B2 RuSc (Pm-3m), averaged over orientations, single crystal with fully diffuse surfaces
functional: RPBE + a Boltzmann size-effect model
remark: not checked against measurements; its bulk resistivity comes from a calculation that missed its lab check
square-wire resistivity at 295 K (5 nm wide): 22.9 μΩ cm
square-wire resistivity at 295 K (10 nm wide): 15.6 μΩ cm
square-wire resistivity at 295 K (20 nm wide): 11.9 μΩ cm
square-wire resistivity at 295 K (50 nm wide): 9.81 μΩ cm

amorphous multicomponent oxide with In, Ga and Zn cations in a mole ratio of 2:1:2, In atom (bonded to 5 O; 3.85 Å from the defect) at an O vacancy (charge +2; the missing O was bonded to 3 In; nearest metals In at 2.5 Å, In at 2.5 Å, In at 2.5 Å, In at 3.3 Å and Zn at 3.4 Å)
functional: r²SCAN
remark: not checked against measurements; a learned potential made the glass; includes a lasting rearrangement of the glass; without the cell's charged background, about 0.2 eV higher per unit of positive charge; with the core hole its sign may differ
initial-state In 1s binding-energy shift (relative to its element's mean in the defect-free film): 0.41 eV
initial-state In 1s binding-energy shift (relative to the same atom without the defect): 0.11 eV